Computed values

Compound, Space group, Case, Method, Result
ZrB₂ (zirconium diboride), P6/mmm, "bound F–vacancy pair, with the vacancy on the B site,, F coordination: 3 Zr + 4 B", r2SCAN, "F LVM energy (lowest of 3 modes, fixed host) 42 meV; second-lowest of the three local vibrational mode energies of F (host atoms fixed) 65 meV; highest vibrational mode energy ħω of F (host atoms fixed) 65 meV"
VSi₂ (vanadium disilicide), P6₂22, "interstitial F (Fᵢ) diffusion, at the highest-energy transition state for diffusion along [001], F coordinated by 2 Si and 1 V", r2SCAN, energy ħω of the lower of the two F modes transverse to the diffusion path (frozen lattice) 43 meV; energy ħω of the higher of the two F modes transverse to the diffusion path (frozen lattice) 69 meV